First-principles data

| compound | case | functional | remark | result |
|---|---|---|---|---|
| bcc Mo Σ5 (310)[001] symmetrical tilt grain boundary containing Sc | on Mo sites, solute coverage 6.37 atoms/nm² | LAK + Landauer transport | the same calculation in r2SCAN missed its lab check on pure metals' clean boundaries; may not be converged | solute-induced increase in specific grain boundary resistance 1.05 fΩ m²; area-normalized resistance 1.75 fΩ m²; mean electron reflectance 67.5 %; Landauer conductance per unit area 0.3850 ×10¹⁵ S/m² |
| tetragonal BaTiO$_{3}$ | Pt$_{\mathrm{Ti}}$ defect | HSE06 | the perfect host is probably unstable at 0 K; spin-orbit coupling matters here, and is left out; less sure for a partly filled d or f shell; a charge may not be stable; the host's gap is unsure | (2+/+) double donor level above the valence band 0.48 eV; (2+/+) double donor level below the conduction band 2.87 eV; (+/0) donor level above the valence band 0.65 eV; (+/0) donor level below the conduction band 2.70 eV |